Computed values

Q: What does OFR2 give for Mg<sub>5</sub>Rh<sub>4</sub>Pt (P4/mmm)?
A: The DOS within ~0.2 eV of E<sub>F</sub> is 0.511 states/eV per atom.

Q: What does DFT-PBEsol give for a (010)-oriented film of Sc<sub>6</sub>SiSe<sub>5</sub> (about 12 Å thick ({110} on the underlying cubic axes), with Al for the outermost Sc)?
A: The DOS within ~0.2 eV of E<sub>F</sub> is 0.334 states/eV per atom.

Q: What does DFT (LDA) give for a (11-20)-oriented surface of Ni<sub>2</sub>SnSb (P-6m2) (5.9 Å film)?
A: The DOS within ~0.2 eV of E<sub>F</sub> is 0.553 states/eV per atom.

Q: What does DFT-r2SCAN give for the (110) surface of CsCl-type CaPd (Pm-3m) (12.3 Å film) (remark: doubtful)?
A: The DOS within ~0.2 eV of E<sub>F</sub> is 0.340 states/eV per atom.

Task: estimate the HSE12 result for a (001)-oriented film of CaPd<sub>2</sub>Sn (about 11 Å thick (on the ordered crystal's own axes)).
Answer: DOS within ~0.2 eV of E<sub>F</sub> 0.273 states/eV per atom

Task: estimate the rVV10 result for Pd<sub>8</sub>Te (I4/mmm).
Answer: DOS within ~0.2 eV of E<sub>F</sub> 1.057 states/eV per atom

Task: estimate the HSE12 result for a (100)-oriented surface of ZrPd<sub>5</sub>Ag<sub>2</sub> (I4/mmm) (8.1 Å film).
Answer: DOS within ~0.2 eV of E<sub>F</sub> 0.169 states/eV per atom

Task: estimate the DFT-r2SCAN result for a (110)-oriented surface of TiTaNiAu (P4mm) (6.7 Å film).
Answer: DOS within ~0.2 eV of E<sub>F</sub> 0.803 states/eV per atom